* Si2=N• dangling bond near the Si3N4/polar Al0.25Ga0.75N interfaces, 2.8 Å inside a-Si3N4, from interface 1, the metal face (0001) of Al0.25Ga0.75N against Si3N4: TASK (remark: one site in one model; shallow levels aren't counted) stable charge state q at EF = EV (Al0.25Ga0.75N) 1 e, equilibrium charge state with EF at the conduction band edge of Al0.25Ga0.75N -1 e
* Ga dangling bond (backed by three N) with added NH2 near the interface of Al2O3 on Al0.25Ga0.75N(0001), 0.8 Å inside Al0.25Ga0.75N from interface 1, Al2O3/Al0.25Ga0.75N on the (0001) Ga face: HSE06 (remark: one site in one model; shallow levels aren't counted; a lower structure may be missing; the passivant also bonds to other atoms; its depth differs with its charge) stable charge state q at EF = EV (Al0.25Ga0.75N) 2 e, equilibrium charge state with EF at the conduction band edge of Al0.25Ga0.75N 0.00 e